DFT results

compound, space group, case, method, remark, result
Ca4Nb4SnGe3, "Amm2, #38", -, PET-MAD-S 1.6 (machine-learned potential), -, shear modulus (Hill average) 37.51 GPa; Young's modulus (Hill average) 95.31 GPa; highest zone-centre vibration of the computed cell 247.0 cm⁻¹; energy of mixing from CaNbGe and CaNbSn in the I4/mmm structure 12.20 meV/atom; Poisson's ratio (Hill average) 0.271; longitudinal speed of sound in a polycrystal 4.757 km/s
PdGeBi, "C2/m, #12", "(100)-oriented surface, t_film = 17.5 Å", DFT (r2SCAN), -, computed band gap 0.0 eV
NbW2Ge2Si4, "I4mm, #107", "(110)-oriented surface, t_film = 9.2 Å", SCAN+rVV10, -, density of states within about 0.2 eV of the Fermi level 0.548 states/eV per atom
RbCdInBr6, "P312, #149", -, MACE-MPA-0+D3(BJ) (machine-learned potential), -, shear modulus (Hill average) 5.25 GPa; Young's modulus (Hill average) 13.90 GPa; elastic constant C11 33.24 GPa; elastic constant C12 17.79 GPa; elastic constant C13 10.32 GPa; elastic constant C33 9.52 GPa
ScRhTe, "F-43m, #216", "Co atom occupying a Rh lattice site, 1 of 8 replaced", DFT-PBEsol, -, substitution energy 0.8 eV
CrMo3C2N2, "P3m1, #156", "(11-20)-oriented surface, t_film = 7.0 Å", r2SCAN+rVV10, doubtful, net moment 0.2 μB per atom
Ta3W, "R-3m, #166", "(0001)-oriented surface, t_film = 3.8 Å", PET-MAD-S 1.6 (machine-learned potential), -, surface energy 3.0 J/m²
NbRh2Al, P4/mmm, "neutral Al vacancy, 32-atom cell, from the pure elements", PET-OMAD-S (machine-learned potential), -, defect formation energy 3.2 eV
Sr2La2O5, "Cmce, #64", "(001)-oriented surface, t_film = 10.2 Å", SOGGA, -, ionization potential 3.9 eV
Zr2RuGe2, "P4/mbm, #127", "(100)-oriented surface, t_film = 6.4 Å", r2SCAN+D3(BJ), -, surface energy 2.3 J/m²
Ti2NbGe, "P2_1/m, #11", -, PET-MAD-S 1.6 (machine-learned potential), -, shear modulus (Hill average) 47.83 GPa; Young's modulus (Hill average) 128.4 GPa; highest zone-centre vibration of the computed cell 288.2 cm⁻¹; energy of mixing from Ti3Ge and Nb3Ge in the Cmcm structure 6.832 meV/atom; Poisson's ratio (Hill average) 0.342; longitudinal speed of sound in a polycrystal 5.473 km/s
Nb6FeSn, "Pm-3, #200", "Al atom occupying a Sn lattice site, 1 of 4 replaced", r2SCAN+rVV10, -, density of states within about 0.4 eV of the Fermi level 0.919 states/eV per atom